Calculated properties

Formula, Symmetry, Case, Theory, Remark, Result
isolated TiO₂(100) slab of 6 cation planes built from the α-PbO₂-like Pbcn phase, -, "reference cell for hkl: 4.5 × 5.5 × 4.9 Å, adsorbate loading per face: 3 H₂O per 27 Å²", one-shot HSE06 on r2SCAN+rVV10 orbitals and geometries, this method missed its lab check; some molecules are loosely bound and turn easily; sensitive to the arrangement of H; the k-mesh can miss a band edge, "ionisation energy (from the bulk band edge, mean of both faces) 7.99 eV"
amorphous ternary oxide containing gallium and zinc in a mole ratio of 2 to 1, -, "O atom (bonded to 1 Ga and 2 Zn; 3.83 Å from the defect) at an O vacancy with one H 3.4 Å away (charge +1; as H on metal; the missing O was bonded to 2 Ga and 1 Zn; the metals nearest to the vacant site are Ga at 1.7 Å, Ga at 2.0 Å, Zn at 2.1 Å, Ga at 3.3 Å and Zn at 3.4 Å)", r²SCAN, such values missed their lab check; a learned potential made the glass, quadrupole coupling C_Q of ¹⁷O 5.59 MHz; field-gradient asymmetry η 0.18
"(2×1)-reconstructed Si(100) surface with one Si–NH₂ and one Si–H per dimer, all Si–NH₂ on the same side of the row", -, "C atom (in C9H24HfN3; bonded to 3 H and N; one of 3 alike) of the adsorbed product of the step N-H* + Hf(NEtMe)4 → N-Hf(NEtMe)3* + HNEtMe, at a coverage of 0.85/nm²", r2SCAN ΔSCF on r2SCAN+rVV10 geometries, not checked against measurements; the product may have lower forms, "core-level C 1s binding-energy shift (relative to C bonded to 3 H and N in gaseous Hf(NEtMe)4, a mean over 4 such atoms) -1.15 eV; initial-state part of the C 1s shift (relative to C bonded to 3 H and N in gaseous Hf(NEtMe)4, a mean over 4 such atoms) -0.16 eV; final-state (screening) part of the C 1s shift (relative to C bonded to 3 H and N in gaseous Hf(NEtMe)4, a mean over 4 such atoms) -0.99 eV"
interstitial Sn in amorphous Ta₂O₅, -, "+2 charge state, Fermi level at the middle of the gap, averaged over supercells using the most stable site in each", HSE06 on r2SCAN geometries, not checked against measurements; a learned potential made the glass; the glass settled further in some cells, solution energy (against a free Sn atom) -4.56 eV
amorphous ternary oxide containing indium and zinc in a mole ratio of 1 to 1, -, "O atom (bonded to 3 In and 2 Zn; to 2 In and 1 Zn without the defect; 3.65 Å from the defect) at interstitial H (charge -1; as a hydroxyl; nearest metals In at 2.6 Å, In at 2.7 Å, In at 3.2 Å, In at 3.2 Å and In at 3.4 Å)", r²SCAN, "not checked against measurements; a learned potential made the glass; it may ionize in a larger cell; metals trap two of the electrons, and in HSE06 such forms are almost never as stable as charge +1; without the cell's charged background, about 0.2 eV higher per unit of positive charge; with the core hole its sign may differ", initial-state O 1s binding-energy shift (relative to its element's mean in the defect-free film) -0.01 eV; initial-state O 1s binding-energy shift (relative to the same atom without the defect) 0.34 eV
TiN, "Fm3̄m, no. 225", "randomly distributed substitutional W on Ti sites, Ti-site fraction 6%, overall site fraction 2.9/100, no phonons, direction-averaged", r2SCAN + Kubo-Greenwood on PBEsol geometries, -, residual resistivity 12.0 μΩ cm; residual resistivity per defect concentration 4.2 μΩ cm per % of sites
hafnon (HfSiO₄), -, "nickel-on-hafnium substitution, charge -2, spin 1, about C2v symmetry, nucleus: Si with 4 O at 1.61 to 1.64 Å, 3.71 Å from the atom with the most spin, mean of 2 alike", DD-PBE0 on HSE06 geometries, the isotropic part lacks core polarization, isotropic ²⁹Si hyperfine coupling a -1.46 MHz; axial ²⁹Si hyperfine coupling b (A∥ = a + 2b) -0.42 MHz
gaseous La(vinyl)3, -, name: trivinyllanthanum, CCSD(T)//ωB97X-D3(BJ), not checked against measurements, vertical ionization energy 8.36 eV; adiabatic ionization energy (the cation is rearranged) 4.74 eV; vertical electron affinity 0.33 eV; adiabatic electron affinity 0.49 eV; anion vertical detachment energy 0.61 eV
amorphous ternary oxide containing indium and gallium in a mole ratio of 3 to 1, -, nearest metal to an H on metal at an O vacancy holding one H (charge -1; with two electrons trapped on metals), HSE06 ΔSCF on r2SCAN geometries, "not checked against measurements; a learned potential made the glass; without the cell's charged background, about 0.2 eV higher per unit of positive charge; most sites may ionize in a larger cell; some sites aren't minima in HSE06; most sites are probably less stable than at charge +1", "core-level In 3d binding-energy shift (relative to its element's mean in the defect-free film, mean over 7 sites where that is In) -0.05 eV; core-level In 3d binding-energy shift (relative to its element's mean in the defect-free film, lowest of 7 sites where that is In) -0.59 eV; core-level In 3d binding-energy shift (relative to its element's mean in the defect-free film, highest of 7 sites where that is In) 0.53 eV; core-level In 3d binding-energy shift (relative to its element's mean in the defect-free film, mean over the 3 sites where it's bonded to 4 O and 1 H) 0.00 eV; core-level In 3d binding-energy shift (relative to its element's mean in the defect-free film, mean over the 4 sites where it's bonded to 5 O and 1 H) -0.08 eV"
amorphous In-Ga-Zn-O (In:Ga:Zn = 1:2:1), -, "Zn atom (bonded to 4 O; to 5 O without the defect; 2.64 Å from the defect) at an O vacancy (charge +2; the missing O was bonded to 2 In, 1 Ga and 1 Zn; nearest metals Ga at 2.1 Å, In at 2.3 Å, Zn at 2.6 Å, In at 3.1 Å and Zn at 3.3 Å)", r²SCAN, "not checked against measurements; a learned potential made the glass; without the cell's charged background, about 0.2 eV higher per unit of positive charge; with the core hole its sign may differ", initial-state Zn 1s binding-energy shift (relative to its element's mean in the defect-free film) 0.16 eV; initial-state Zn 1s binding-energy shift (relative to the same atom without the defect) 0.15 eV
"Si0.5Ge0.5(100)-(2×1), with one H on each dimer atom, then modified (added HCl: 4.9 per nm²)", -, "recoil ejection of H from the surface, kick along the outward normal to the H atom, which has 1 H-Ge bond to the surface and lies 1.98 Å below the highest atom, 1.22 nm² cell at 0 K, one trajectory after a recoil of 3.443 eV", r2SCAN molecular dynamics, -, magnetic moment within the H's atomic spheres (at 41.34 fs) 0.38 μB
"single Mn adatom on hydroxylated monoclinic HfO2(-111), with 2.3 terminal OH and 2.3 bridging OH per nm²", -, unreacted adsorbed state, HSE06+D3(BJ)//r2SCAN+rVV10, the same calculation in r2SCAN+rVV10 missed its lab check, binding energy against the free atom (positive if bound) 0.99 eV